DFT results

HfN (P6_3/mmc), (10-10) face, 10.8 Å thick by DFT-PBEsol -> surface energy σ 2.4 J/m2
Li2Mg4CoAu (R-3m), (11-20) face, 4.5 Å thick by PET-MAD-S 1.6 (machine-learned potential) -> surface energy σ 0.9 J/m2
PtCu (P4mm), (110) surface, 3.9 Å film by DFT-PBE (remark: doubtful: it includes the strain energy of another functional's geometry) -> surface energy σ 1.8 J/m2
TiCo2Al (P4/mmm), (110) face, 6.2 Å thick by DFT (LDA) (remark: doubtful: it includes the strain energy of another functional's geometry) -> surface energy σ 2.2 J/m2
AlAs, (110) face, 6.1 Å thick by DFT-PBE -> surface energy σ 0.8 J/m2
ordered In0.5Ga0.5Sb (Cm), (010) face, 8.6 Å thick by PBE+D4 (remark: doubtful: it includes the strain energy of another functional's geometry) -> surface energy σ 0.7 J/m2
GaIn3As4 (R3m), (11-20) surface, 6.5 Å film by DFT-PBE -> surface energy σ 0.5 J/m2
B20 NiSi (P213), (001) surface, 8.9 Å film by RPBE (remark: doubtful: it includes the strain energy of another functional's geometry) -> surface energy σ 0.7 J/m2